[rev-vdW-DF2//r2SCAN+rVV10] β-Si3N4(0001) (OH: 6.0 nm⁻², NH: 6.0 nm⁻²), etch step (*N)SiF3 + HF(g) → *NH + SiF4(g) (HF breaking the last Si-N back bond; once the site has reacted with 2 HF), simulation cell of 1.50 nm² (remark: r2SCAN+rVV10 missed its lab check on barriers; a higher saddle may lie on the way; the reference surface relaxed to a lower form; the surface is metastable, as it has a lower form): activation barrier (from the adsorbed state) = 0.92 eV, transition-state energy (relative to the separated reactants) = 0.30 eV, reverse barrier (from the adsorbed products) = 1.24 eV
[PW6B95-D3(BJ)//ωB97X-D3(BJ)] Rh(acac)(cod) + Si2H6 → Rh(SiH3)2(acac)(cod) (oxidative addition, gas phase), acac: acetylacetonate, cod: 1,5-cyclooctadiene (remark: the same calculation in ωB97M-V missed its lab check on transition metals' reaction enthalpies): reaction enthalpy at 298 K = -33.7 kJ/mol
[LAK on r2SCAN geometries] Ga2O3 (amorphous), O atom (bonded to 3 Ga; 3.22 Å from the defect) at an O vacancy holding one H (charge -1; as H on metal; the missing O was bonded to 3 Ga; nearest metals Ga at 1.5 Å, Ga at 1.7 Å, Ga at 2.2 Å, Ga at 2.9 Å and Ga at 3.4 Å) (remark: such values missed their lab check; a learned potential made the glass; metals trap two of the electrons, and in HSE06 such forms are almost never as stable as charge +1; includes a lasting rearrangement of the glass): quadrupole coupling C_Q of ¹⁷O = 5.79 MHz
[PBEsol on r2SCAN geometries] Ir on Cu's site in amorphous Cu50Zr50, mean over sites (remark: not checked against measurements; a learned potential made the glass; sites were chosen for an easy hop of the host's atom): binding energy to a neighbouring Cu vacancy (positive if they attract) = 0.17 eV, barrier to hop into a neighbouring Cu vacancy = 1.06 eV
[rev-vdW-DF2] elementary step HCOOH* + O* → HCOO* + OH* on Mo(111): O-H distance in the transition state (breaking bond) = 1.13 Å, H-O distance in the transition state (forming bond) = 1.36 Å, magnitude of the transition state's imaginary frequency (rigid slab) = 609 cm-1, net Bader charge on the adsorbate in the transition state = -1.87 e, zero-point correction to the forward barrier = -0.08 eV
[HSE06] Cd-doped polar orthorhombic Hf0.5Zr0.5O2 (Pca2₁) with Cd on 9.38% of cation sites and charge-compensating vacancies on 4.69% of O sites, zero pressure, one Zr15Hf14Cd3O61 SQS (remark: not checked against measurements; the polar phase is strongly distorted; a more distorted form of the stress-free polar phase is lower): mean optical permittivity = 4.45
[PBEsol ΔSCF on r2SCAN+rVV10 geometries] amorphous Al2O3 with 7.2 OH per nm², C atom (bonded to 3 H and Si; one of 3 alike) of intact adsorbed SiMe3(OMe), coverage 0.90 per nm² (remark: its lab check passed, but had no case like this; one small patch, and a learned potential made the glass; the surface is metastable, as it has a lower form): core-level C 1s binding energy (from the vacuum level of the adsorbate-free surface, calibrated to one measured line) = 289.84 eV
[r2SCAN+rVV10] Si(100)-2×1:H, with a single H on every dimer atom, reaction MoO2Cl2 → MoO2Cl* + Cl* (opening one of the surface's Si-Si bonds), A = 1.18 nm² per cell (remark: not checked against measurements; other bonds change too): reaction energy (from the separated reactants to the adsorbed products) = 0.00 eV
[scalar-relativistic LDA] pair of neutral Kr and Ag atoms in vacuum, pair energy minus the sum of the isolated-atom energies, lowest state found (remark: not checked against measurements): interaction energy (2.2 Å apart) = 0.836 eV, interaction energy (2.4 Å apart) = 0.224 eV, interaction energy (2.6 Å apart) = -0.019 eV, interaction energy (2.8 Å apart) = -0.106 eV, interaction energy (3 Å apart) = -0.126 eV
[ωB97X-D3(BJ)] the gas-phase protolysis SiCl4 + H2O2 → SiCl3OOH + HCl: activation entropy at 298 K and 1 bar (from separated reactants, singlet path) = -152.5 J/(mol K), zero-point contribution to the activation enthalpy (from separated reactants, singlet path) = -6.0 kJ/mol
[harmonic transition-state theory on rev-vdW-DF2] dissociation of adsorbed H2O into adsorbed OH and H on O-covered, Si-terminated tetragonal MoSi2(112) (7.3 O nm⁻²), in-plane cell area 1.24 nm² (remark: this method missed its lab check on clean surfaces' barriers; the surface itself rearranges; the layer rearranges into a lower form than its reference; the layer has a lower arrangement that the search missed; the barrier may be too high, as the path starts above the reactants' lowest state; counts from the reactant's rearranged layer; the top may be too high, as its layer is in a higher form than the reactant's; may include a further rebuilding of the surface): log10 of the forward rate constant in s⁻¹ (200 °C) = 5.1, log10 of the forward rate constant in s⁻¹ (300 °C) = 6.6, log10 of the forward rate constant in s⁻¹ (400 °C) = 7.6, log10 of the backward rate constant in s⁻¹ (300 °C, per site at unit coverages) = -5.4
[PBEsol ΔSCF on r2SCAN+rVV10 geometries] clean (111) facet of bixbyite-structured In2O3, Cl atom (bonded to 2 In of the surface) of reacted SiMe3Cl (split into C3H9Si (on O) and Cl (on In)), surface coverage 0.56 nm⁻² (remark: not checked against measurements; other products may be lower): core-level Cl 2p3/2 binding-energy shift (relative to Cl bonded to Si in gaseous SiMe3Cl) = -1.78 eV
[rev-vdW-DF2] P* adlayer on NiSi(010) (Ni/Si termination, b < a < c), in-plane cell area 1.16 nm² (remark: at best metastable in rev-vdW-DF2): work function (15.6 per nm²) = 4.92 eV, mean Bader charge per adsorbate (15.6 per nm²) = -0.21 e
[LDA] tetragonal (P42/nmc) Hf0.5Zr0.5O2 with La on 3.12% of the cation sites, Al on 3.12% of the cation sites and compensating vacancies on 1.56% of the O sites, stress-free, one quasi-random Hf15Zr15LaAlO63 cell (remark: the same calculation in r2SCAN+rVV10 missed its lab check; the tetragonal cell is distorted, and is tetragonal only on average; the cell is held, and may deform if free): mean static permittivity (at fixed strain) = 37.0, lowest principal static permittivity (at fixed strain) = 28.2, middle principal static permittivity (at fixed strain) = 35.8, highest principal static permittivity (at fixed strain) = 47.0
[HSE06] monoclinic HfO2 (P21/c), N substituting for O (N(O)), 3-fold Hf-coordinated O site, mean distance 2.08 Å, total magnetic moment 0 μB for q = +3 and 1 μB for q = +2, metastable configuration for q = +2 (remark: one charge is never the lowest (negative U); a lower electronic state was found; the carrier changes its orbital on the way; one vibration describes it poorly; the host also self-traps holes; such barriers missed their lab check, and real ones can be far lower): classical capture barrier from the configuration-coordinate curves (hole capture at charge +2) = 0.10 eV
[r2SCAN] polar Pca21 ZrO2 containing 6.25 La atoms per 100 cation sites and 1.56 compensating vacancies per 100 O sites (dopants successively filling adjacent cation sheets normal to [001]), σ = 0, Zr30La2O63 cell, uniform +P → tetragonal → −P switching (remark: not checked against measurements): switching barrier = 41.5 meV per formula unit, energy of the reversed state relative to the start, with the dopants left in place = 35.7 meV per formula unit, spontaneous polarization (half the charge switched along c) = 48.3 μC/cm²